First-principles data

Formula, Symmetry, System, Functional, Mean Mg–N distance (defect Mg to 3 N neighbours) [Å]
beta-Si3N4, P63/m, "complex formed by magnesium substituting for silicon and hafnium substituting for silicon, charge state -1, C1 symmetry, close to Cs", RPBE at r2SCAN's lattice, 1.918